Computed values

Formula  Symmetry  Case  Functional  Remark  Result
Zr  Fm-3m  neutral Zr interstitial, 27-atom cell, from the pure elements  GGA-PBE  doubtful: it includes the strain energy of another functional's geometry  energy of formation 5.11 eV
orthorhombic titanium monosilicide (TiSi)  Cmmm  (010) surface, 4.1-Å-thick slab  GGA-PBEsol  -  mean nearest-neighbor separation 2.600 Å; distance between the top and bottom atomic planes of the slab 2.079 Å; minimum interatomic distance 2.580 Å